compound, space group, system, theory, remark, result
the aqueous cleavage of the Si-H bond of SiH2(SiH3)-H (a cluster model of silicon) by water (helped by H3PO4), -, "3 further explicit waters, etchant at 1 mol/L, direct path with no adduct", PBE0-D3(BJ)/SMD//B3LYP-D4, this method missed its lab check, "free energy of activation ΔG_act (25 °C, max. rise from reactants or any prior minimum) 126.3 kJ/mol; log10 of the Eyring rate constant per bond (s⁻¹) at 25 °C and 1 M etchant -9.3"
Ti5Si3, P6_3/mcm, "F bound to the Si vacancy, F neighboring 3 Ti, incl. Si vacancy formation, μ_F from HF with H2 as product, μ_Si from pure Si", r2SCAN meta-GGA, not checked against measurements, heat of solution without zero-point correction 2.50 eV; E_sol (with ZPE) 2.43 eV